First-principles data

monoclinic InGaZnO4 (IGZO) [P2/m, no. 10], pair made of a substitutional W impurity at the In site and a substitutional Li impurity at the Zn site, Ga and Zn ordered in rows, charge +1, spin 1/2, on the In site with 6 O at a mean 2.19 Å, about C1 symmetry, nucleus: W with 6 O at 1.85 to 2.08 Å, part of the defect and with the most spin; PBEsol on HSE06 geometries (remark: transition-metal guests' couplings missed their lab check; sensitive to the k-mesh; the orbital term is left out, and may be large; the isotropic part lacks core polarization); axial ¹⁸³W hyperfine coupling b (A∥ = a + 2b) -29.6 MHz
monoclinic hafnium oxide, pair made of a substitutional W impurity at the Hf site and a substitutional Sn impurity at the Hf site, charge 0, spin 1, about C1 symmetry, nucleus: W with 7 O at 2.02 to 2.19 Å, part of the defect and with the most spin; DD-PBE0 on HSE06 geometries (remark: transition-metal guests' couplings missed their lab check; the orbital term is left out, and may be large; the isotropic part lacks core polarization); axial ¹⁸³W hyperfine coupling b (A∥ = a + 2b) -9.64 MHz